First-principles data

* HfSSe [P2<sub>1</sub>/m], 2D slab, 2 layers: optB88-vdW electron affinity 5.3 eV
* KLaO<sub>4</sub>Ti(100) slab [P4/nmm], 3.8 Å film: DFT (PBEsol) electron affinity 1.7 eV
* CdO, (001) film, about 7 Å thick: DFT (PBEsol) (remark: doubtful) mean distance to the nearest neighbour 2.327 Å
* B3N2P [P3m1]: r2SCAN meta-GGA density of states within about 0.4 eV of the Fermi level 0.022 states/eV per atom
* MgO<sub>4</sub>Zn<sub>3</sub>(100) slab [Imm2], 5.2 Å film: DFT (PBEsol) ionization energy 5.4 eV
* 1T-CrTe<sub>2</sub> [P-3m1], 2D slab, 4 layers: DFT-LDA density of states within about 0.2 eV of the Fermi level 0.596 states/eV per atom, spin polarisation near the Fermi level 57.64 %, largest spin moment on one atom 2.563 μB
* In4AlPAs4 [Imm2]: r2SCANh calculated band gap 1.0 eV
* Ag<sub>6</sub>AlIn<sub>5</sub>O<sub>12</sub> [P-31m]: MACE-MPA-0 (machine-learned potential) volume 15 Å³ per atom